We ran PBE on HfS2 [P6_3/mmc] (remark: doubtful: it includes the strain energy of another functional's geometry) and found that its energy relative to the 1T phase is 229.8 meV atom⁻¹.
When HfSe2 [P6_3/mmc] is calculated with r2SCAN (remark: doubtful: it includes the strain energy of another functional's geometry), the energy relative to the 1T phase is 203.7 meV atom⁻¹.